| compound | system | method | remark | infrared intensity (per cell, field normal to the surface) [km/mol] |
|---|---|---|---|---|
| (101)-oriented alpha-cristobalite SiO2 with 4.9 Q3 Si-OH surface sites per nm² | band of the O-H stretch of weakly hydrogen-bonded OH bonded to Si (2 modes per cell) at the reacting site after the step Al-O-H* + HfCl4 → Al-O-HfCl3* + HCl (earlier: AlMe3 monomer binds at O-H and loses Me as CH4, then H2O replaces the grafted group's Me with OH, releasing CH4 (twice)), 1.6 nm² surface cell | DFT (PBEsol) | not checked against measurements; the product may have lower forms | 140 |